- Sc2MnAlC [P4/mmm]: r²SCAN field gradient Vzz (Sc) -8.66 ×10²¹ V/m², field gradient's asymmetry (Sc) 0.16, quadrupole coupling size (Sc) 46.1 MHz, highest NQR line (Sc) 9.84 MHz, field gradient Vzz (Mn) -12.3 ×10²¹ V/m², field gradient's asymmetry (Mn) 0.00
- Ba$_2$RhSbO$_6$ [#225]: r²SCAN field gradient Vzz (Ba) 0.00 ×10²¹ V/m², field gradient Vzz (Rh) 0.00 ×10²¹ V/m², field gradient Vzz (Sb) 0.00 ×10²¹ V/m², field gradient Vzz (O) 15.1 ×10²¹ V/m², field gradient's asymmetry (O) 0.00, quadrupole coupling size (O) 9.37 MHz
- C$_8$H$_{20}$ClCrNO$_3$ [#5]: r2SCAN+rVV10 field gradient Vzz (Cr) 7.02 ×10²¹ V/m², field gradient's asymmetry (Cr) 0.05, quadrupole coupling size (Cr) 25.5 MHz, highest NQR line (Cr) 12.7 MHz, field gradient Vzz (Cl) 15.0 ×10²¹ V/m², field gradient's asymmetry (Cl) 0.03
- Fr2NaAlH6 [Fm-3m]: r²SCAN field gradient Vzz (Fr) 0.00 ×10²¹ V/m², field gradient Vzz (Na) 0.00 ×10²¹ V/m², field gradient Vzz (Al) 0.00 ×10²¹ V/m², field gradient Vzz (H) 0.52 ×10²¹ V/m², field gradient's asymmetry (H) 0.00, quadrupole coupling size (H) 0.036 MHz
- Sr$_2$Pt$_4$As$_3$ [#119]: r²SCAN field gradient Vzz (Sr) 1.54 ×10²¹ V/m², field gradient's asymmetry (Sr) 0.52, quadrupole coupling size (Sr) 11.4 MHz, highest NQR line (Sr) 1.85 MHz
- GdTaC$_2$ [#166]: r²SCAN field gradient Vzz (Gd) -6.66 ×10²¹ V/m², field gradient's asymmetry (Gd) 0.00, quadrupole coupling size (Gd) 205 MHz, highest NQR line (Gd) 102 MHz, field gradient Vzz (Ta) -7.69 ×10²¹ V/m², field gradient's asymmetry (Ta) 0.00
- YZrPt6 [P4/mmm]: r²SCAN field gradient Vzz (Y) 0.92 ×10²¹ V/m², field gradient's asymmetry (Y) 0.00, field gradient Vzz (Zr) -1.06 ×10²¹ V/m², field gradient's asymmetry (Zr) 0.00, quadrupole coupling size (Zr) 4.50 MHz, highest NQR line (Zr) 1.35 MHz
- Ac$_2$BiNiO$_6$ [#12]: r2SCAN+U field gradient Vzz (Bi) -3.58 ×10²¹ V/m², field gradient's asymmetry (Bi) 0.95, quadrupole coupling size (Bi) 36.6 MHz, highest NQR line (Bi) 5.62 MHz, field gradient Vzz (Ni) 2.25 ×10²¹ V/m², field gradient's asymmetry (Ni) 0.04
- C$_{14}$H$_{23}$NO$_2$ [#2]: r2SCAN+rVV10 field gradient Vzz (N) 3.08 ×10²¹ V/m², field gradient's asymmetry (N) 0.55, quadrupole coupling size (N) 1.52 MHz, highest NQR line (N) 1.35 MHz
- CaAu2Ge [Cmcm]: r²SCAN field gradient Vzz (Ca) -1.34 ×10²¹ V/m², field gradient's asymmetry (Ca) 0.38, quadrupole coupling size (Ca) 1.33 MHz, highest NQR line (Ca) 0.280 MHz, field gradient Vzz (Ge) 3.32 ×10²¹ V/m², field gradient's asymmetry (Ge) 0.83
- Tb3Se4 [I-43d]: r²SCAN field gradient Vzz (Se) 3.30 ×10²¹ V/m², field gradient's asymmetry (Se) 0.00
- Rb$_2$PbNb$_2$O$_7$ [#44]: r²SCAN field gradient Vzz (Nb) -8.82 ×10²¹ V/m², field gradient's asymmetry (Nb) 0.70, quadrupole coupling size (Nb) 68.3 MHz, highest NQR line (Nb) 10.9 MHz
- KCeAuS$_3$ [#63]: r2SCAN+rVV10 field gradient Vzz (K) -0.60 ×10²¹ V/m², field gradient's asymmetry (K) 0.29, quadrupole coupling size (K) 0.871 MHz, highest NQR line (K) 0.442 MHz, field gradient Vzz (Ce) 8.39 ×10²¹ V/m², field gradient's asymmetry (Ce) 0.22
- Li2CaGeCl6 [C2/c]: r2SCAN+rVV10 field gradient Vzz (Li) -0.045 ×10²¹ V/m², field gradient's asymmetry (Li) 0.08, quadrupole coupling size (Li) 0.043 MHz, highest NQR line (Li) 0.022 MHz, field gradient Vzz (Ca) 0.67 ×10²¹ V/m², field gradient's asymmetry (Ca) 0.05
- Cs2La2CeO6 [C2/m]: r²SCAN field gradient Vzz (Cs) -15.9 ×10²¹ V/m², field gradient's asymmetry (Cs) 0.00, quadrupole coupling size (Cs) 1.32 MHz, highest NQR line (Cs) 0.283 MHz, field gradient Vzz (La) 24.6 ×10²¹ V/m², field gradient's asymmetry (La) 0.06
- MgPt$_7$As$_2$ [#139]: r²SCAN field gradient Vzz (Mg) -0.05 ×10²¹ V/m², field gradient's asymmetry (Mg) 0.00, quadrupole coupling size (Mg) 0.238 MHz, highest NQR line (Mg) 0.071 MHz, field gradient Vzz (As) 1.09 ×10²¹ V/m², field gradient's asymmetry (As) 0.00